DFT results

zinc-blende CdTe (space group F-43m) was studied in DFT (PBE), where its longitudinal speed of sound in a polycrystal equals 3.166 km/s, its transverse speed of sound in a polycrystal equals 1.496 km/s and its elastic Debye temperature equals 151.2 K. In experiments on it, the longitudinal speed of sound is 3.08 km/s, the transverse speed of sound is 1.7 km/s (zincblende, 300 K) and the Debye temperature is 162 K (cubic, 300 K).